DFT results

Q: What does transition-state theory with Eckart tunneling on PW6B95-D3(BJ)//ωB97X-D3(BJ) give for the vapor-phase exchange reaction [Mo(N(CH₃)₂)4] + Si₂H₆ → [MoH(N(CH₃)₂)3] + CH₃N(CH₃)SiH₂SiH₃ (remark: not checked against measurements; needs a change of spin, so may be far slower)?
A: The log10 of the high-pressure-limit rate constant (cm³ molecule⁻¹ s⁻¹) for the singlet pathway at 100 °C is -18.6, the log10 of the high-pressure-limit rate constant (cm³ molecule⁻¹ s⁻¹) for the singlet pathway at 200 °C is -17.9, the log10 of the high-pressure-limit rate constant (cm³ molecule⁻¹ s⁻¹) for the singlet pathway at 300 °C is -17.4 and the log10 of the high-pressure-limit rate constant (cm³ molecule⁻¹ s⁻¹) for the singlet pathway at 400 °C is -17.1.